Within DFT-r2SCAN, the (0001) surface of Sr5(AsO4)3F [P63/m, hexagonal] (top layer half a layer of Sr, then 3 O) is found to have a surface energy σ of 0.6 J m-2.
Within r²SCAN+U, the (10-1) surface of BaV4O9 [P2/c, monoclinic] (top layer O, then O) is found to have a surface energy σ of 0.9 J m-2.
Within DFT-r2SCAN, the (20-1) surface of NiV2S4 [C2/m, monoclinic] (top layer S, then VS) is found to have a surface energy σ of 0.5 J m-2.
The (0001) surface of Zr5Pt3 [P63/mcm, hexagonal] (top layer half a layer of Zr, then Zr3Pt3) was studied in DFT-r2SCAN, where its surface energy σ equals 1.7 J m-2.
Within DFT-r2SCAN, the (101) surface of CaCrO4 [I41/amd, tetragonal] (top layer O, then Cr, O and 2 O) is found to have a surface energy σ of 0.7 J m-2.
The (10-10) surface of 2H-AgNiO2 [P63/mmc, hexagonal] (top layer AgO2, then 2 Ni) was studied in DFT-r2SCAN, where its surface energy σ equals 0.7 J m-2.
Within DFT-r2SCAN, the (110) surface of spinel-type Fe2AlO4 (top layer half a layer of FeO2, then FeAlO2) is found to have a surface energy σ of 1.3 J m-2.
The (110) surface of UPd2Ga [Pnma, orthorhombic] (top layer PdGa, then U) was studied in DFT-r2SCAN, where its surface energy σ equals 1.3 J m-2.